Simulation summary

crystal & case & theory & remark & vertical CTL from q = +1 to q = 0 with respect to the Al0.25Ga0.75N VBM [eV] & Franck-Condon relaxation energy in charge state 0 after the vertical transition from +1 [eV] & vertical CTL from q = 0 to q = +1 with respect to the Al0.25Ga0.75N VBM [eV] & Franck-Condon relaxation energy in charge state +1 after the vertical transition from 0 [eV] & total mass-weighted displacement, +1/0 [amu^½ Å] \\
\hline
V_Al near the SiO2/Al0.25Ga0.75N interface on the polar faces of Al0.25Ga0.75N & 3.1 Å into the Al0.25Ga0.75N from interface 1, the metal face, (0001), of Al0.25Ga0.75N against SiO2, at a site bonded to 4 N & HSE06 & one site in one model; a metastable level; a broken-symmetry spin state; this method missed its lab check & 1.34 & 0.55 & 0.08 & 0.70 & 3.2 \\